Computed values

[r2SCAN] Sc3RhC4 (space group Immm): heat of formation = -0.61 eV/atom